{"formula": "bare wurtzite ZnO(10-10)", "xc": "r2SCAN on r2SCAN+rVV10 geometries", "ε∞,zz at the centre of a thin slab (z along the slab normal)": 4.7}
{"formula": "AlSc", "sg": "Pm-3m", "case": "bound Cl–vacancy pair, with the vacancy on the Al site,, Cl coordinated by 1 Al and 4 Sc", "xc": "r2SCAN meta-GGA", "closest Cl-Al contact [angstrom]": 2.41, "closest Cl-Sc contact [angstrom]": 2.48, "off-centre distance of chlorine from the closest ideal aluminum site (vacated) [angstrom]": 1.21}
{"formula": "alpha-quartz SiO2", "case": "F in an interstitial position", "xc": "r2SCAN with HSE06 band edges", "remark": "a lower state may be missing", "lowest value of q among the stable charge states [e]": -1}
{"formula": "gas-phase ligand exchange Al(CH3CH(CH3)O)(CH3)2 + Si2H6 → AlH(CH3CH(CH3)O)(CH3) + CH3SiH2SiH3", "xc": "PBE0-D3(BJ)//ωB97X-D3(BJ)", "remark": "not checked against measurements", "activation enthalpy ΔH‡ at 298 K for the singlet pathway from isolated reactants [kJ mol⁻¹]": 83.5}
{"formula": "InGaZnO4 in the amorphous state", "case": "one H2 molecule", "xc": "r2SCAN on r2SCAN+rVV10 geometries", "remark": "not checked against measurements; a learned potential made the glass; for the intact gas, which may also react with the glass; in some cells the energy may include a settling of the glass", "E(host + gas) − E(host) − E(free gas) at the most stable site (median of 5 cells) [eV]": 0.32}
{"formula": "quartz-type GeO2", "case": "O-site N, spin-1 center in the +1 charge state, symmetry close to C1", "xc": "HSE06 hybrid DFT", "remark": "such values missed their lab check; a lower, rearranged state exists; not corrected for spin contamination", "electron spin dipole-dipole part of the fine-structure parameter D [MHz]": 51995, "unsigned ZFS E value (electron spin dipolar term only) [MHz]": 229}
{"formula": "alpha-Al2O3", "case": "O-site Si", "xc": "r2SCAN meta-GGA", "Bader charge on Si for defect charge state q = +6 [e]": 3.33, "Bader charge on Si for defect charge state q = +4 [e]": 1.66, "Bader charge on Si for defect charge state q = +3 [e]": 0.98, "Bader charge on Si for defect charge state q = +1 [e]": -0.68, "Bader charge on Si for defect charge state q = 0 [e]": -1.39, "Bader charge on Si for defect charge state q = -1 [e]": -2.14}
{"formula": "reaction MoF6(g) + 3 H2O(g) → Mo(s) + 3/2 O2(g) + 6 HF(g)", "xc": "rev-vdW-DF2", "remark": "this method missed its lab check, putting depositions too far uphill", "ΔEel for the reaction [eV]": 8.71, "reaction Gibbs energy at 200 °C with all gaseous species at partial pressures of 1 bar [eV]": 6.20, "reaction Gibbs energy at 300 °C with all gaseous species at partial pressures of 1 bar [eV]": 5.72, "reaction Gibbs energy at 400 °C with all gaseous species at partial pressures of 1 bar [eV]": 5.24}